First-principles data

Formula & Symmetry & Case & Theory & Remark & Result \\
\hline
gas-phase bond fission of PbH$_{2}$ yielding PbH + H & - & - & r2SCAN-D4//ωB97X-D3(BJ) & not checked against measurements & bond dissociation energy at 0 K 2.12 eV \\
2H-MoTe$_{2}$ & P6$_{3}$/mmc & substitutional indium on the molybdenum site (InMo) & HSE06 & - & distance from the In atom to its nearest neighbour, Te (charge +1) 2.84 Å; displacement of the In atom from the lattice site (charge +1) 0.30 Å; distance from the In atom to its nearest neighbour, Te (charge 0) 2.83 Å; displacement of the In atom from the lattice site (charge 0) 0.27 Å; distance from the In atom to its nearest neighbour, Te (charge -1) 2.86 Å; displacement of the In atom from the lattice site (charge -1) 0.10 Å \\
methylated amorphous SiO2 (a model of SiOCH), with 2.8 Si-CH3 and 1.4 OH per nm² & - & tetrakis(dimethylamido)hafnium adsorbed on a full inhibitor layer of butylphosphonic acid (bound by BuPO3H2 + OH* → PC4H10O3* + H2O; 0.7 per nm²), 1.45 nm² cell & transition-state theory on HSE06-D3(BJ)//r2SCAN+rVV10 & not checked against measurements; one patch of a glass that a learned potential made; the slab may have a lower form; with estimated vibrations & Arrhenius activation energy of molecular desorption (250 °C) 0.77 eV; log10 of the rate constant of molecular desorption in s⁻¹ (150 °C) 9.9; log10 of the rate constant of molecular desorption in s⁻¹ (250 °C) 11.7; log10 of the rate constant of molecular desorption in s⁻¹ (350 °C) 12.9 \\
clean (001) surface of C54-TiSi$_{2}$ & - & tricarbonyl(trimethylenemethane)ruthenium adsorbed on a full inhibitor layer of butanal (bound by butanal → C4H7O* + H*; 3.8 per nm²), less one molecule per cell,, 1.57 nm² cell & r2SCAN+rVV10 & the inhibitors move aside, over an unknown barrier; the slab has a lower form & shortest distance from the molecule's H to an inhibitor's O 2.29 Å; height of the precursor's Ru above the undisturbed layer's top heavy atom 0.9 Å; net Bader charge of the adsorbed molecule -0.03 e \\
SnBr$_{2}$⁺ formation from gas-phase SnBr$_{2}$I (e⁻ + SnBr$_{2}$I → SnBr$_{2}$⁺ + I + 2e⁻) & - & - & r2SCAN-D4//ωB97X-D3(BJ) & not checked against measurements & thermochemical threshold energy at 0 K 10.39 eV \\
bare α-Al2O3(0001) & - & B atom (bonded to 3 Cl, and to O of the surface) of intact adsorbed BCl3, coverage 0.73 per nm² & PBEsol ΔSCF on r2SCAN+rVV10 geometries & its lab check passed, but had no case like this; at best metastable, as a reacted form is lower; a bond of the surface opens & core-level B 1s binding energy (from the vacuum level of the adsorbate-free surface, calibrated to one measured line) 199.17 eV \\
the reaction NH3* → NH2* + H* on Co(0001) & - & - & harmonic transition-state theory on RPBE//rev-vdW-DF2 & - & log10 of the forward rate constant in s⁻¹ (200 °C) 0.1; log10 of the forward rate constant in s⁻¹ (300 °C) 2.3; log10 of the forward rate constant in s⁻¹ (400 °C) 3.8; log10 of the backward rate constant in s⁻¹ (300 °C, per site at unit coverages) 3.0; log10 of the reaction probability per collision from the gas (300 °C) -10.3 \\
anatase TiO$_{2}$ co-doped with 2 Ta on Ti and 2 N on O sites per 8 formula units & - & lowest arrangement found, stress-free, space group P2221, the ideal anatase cell's axes a ≤ b, single domain at 0 K and fixed strain & LDA & the same calculation in r2SCAN+rVV10 missed its lab check & permittivity between fields of ±1 MV/cm (along b) 56.0; polarization induced by 1 MV/cm (along b) 4.87 μC/cm²; energy density stored at 1 MV/cm (along b) 2.43 J/cm³ \\
amorphous Si$_{3}$N$_{4}$ surface with 4.3 NH$_{2}$ nm⁻² and 4.3 NH nm⁻² & - & reaction N-H* + SiMe2(nOct)(NMe2) → N-SiMe2(nOct)* + HNMe2 (SiMe2(nOct)(NMe2) = (dimethylamino)dimethyl(octyl)silane), 2.33 nm² cell & r2SCAN+rVV10 & not checked against measurements; its edge-sharing tetrahedra may be unusually reactive; one patch of a glass that a learned potential made; the slab has a lower form & reaction energy (from the separated reactants to the adsorbed products) -1.38 eV; reaction energy (from the separated reactants to the separated products) -0.83 eV; desorption energy of the gaseous product 0.55 eV \\
surface reaction Ru(CH$_{2}$CHCHCH$_{2}$)(ads) + O(ads) → Ru(CH$_{2}$CHCCH$_{2}$)(ads) + OH(ads) on Ru(10$\bar{1}$5) & - & - & harmonic transition-state theory on rev-vdW-DF2 & this method missed its lab check on barriers & log10 of the forward rate constant in s⁻¹ (200 °C, per site at unit coverages) -7.4; log10 of the forward rate constant in s⁻¹ (300 °C, per site at unit coverages) -3.8; log10 of the forward rate constant in s⁻¹ (400 °C, per site at unit coverages) -1.3; log10 of the backward rate constant in s⁻¹ (300 °C, per site at unit coverages) 0.5 \\
4H-SiC & P6$_{3}$mc & molybdenum interstitial ($\mathrm{Mo_{i}}$), net spin 3 μB at charge +3 and 2 μB at charge +2 & r²SCAN & the spin is unsure; such barriers missed their lab check, and real ones can be far lower & classical capture barrier from the configuration-coordinate curves (hole capture at charge +2) 0.05 eV; Marcus capture barrier (hole capture at charge +2) 0.05 eV \\
one Rh atom on free-standing monolayer 1T-HfSe2 with one Se vacancy in the upper face & - & where it lands from above & r2SCAN+rVV10 & the spin state depends on the k-mesh & Hirshfeld moment of Rh 0.02 μB; net spin moment 1 μB \\
reaction Ta((CH3)3CN)(N(CH3)2)N* → Ta((CH3)3CN)(N(CH3)2)* + N* on N-terminated ε-TaN(10-11) & - & - & r2SCAN+rVV10//rev-vdW-DF2 & the same calculation in rev-vdW-DF2 missed its lab check & activation barrier from the adsorbed reactant 1.37 eV \\
monoclinic HfO2 & P21/c & Cr on Hf's site, charge -1, spin 3/2, about C1 symmetry, nucleus: Cr with 6 O at 1.92 to 2.23 Å, part of the defect and with the most spin & DD-PBE0 on HSE06 geometries & - & net spin on the atom (in its Voronoi cell) 2.882 electrons \\
Ir(EtCp)(chd) adsorbed on Ir(111) precovered with 5.6 NH per nm² & - & 1.61 nm² cell, chd: 1,3-cyclohexadiene & r2SCAN+rVV10//rev-vdW-DF2 & the same calculation in rev-vdW-DF2 missed its lab check on clean surfaces; the layer has a lower arrangement that the search missed; the search may have missed a lower arrangement of the layer & adsorption energy (negative if bound) -1.29 eV \\
Si(100)-(2×1), with one H on each dimer atom & - & etch step (*Si)SiF3 + HF(g) + H2O(g) → *SiH + H2O(g) + SiF4(g) (HF breaking the last Si-Si back bond, with H2O as the proton's relay; once the site has reacted with 2 HF), 1.18 nm² cell & r2SCAN+rVV10 & this method missed its lab check on barriers & activation barrier (from the adsorbed state) 1.30 eV; transition-state energy (relative to the separated reactants) 0.46 eV; reverse barrier (from the adsorbed products) 2.52 eV \\